First-principles data

* Mn2CrSi in I4/mmm: PBEsol (remark: doubtful) atomic volume 11.0 A^3/atom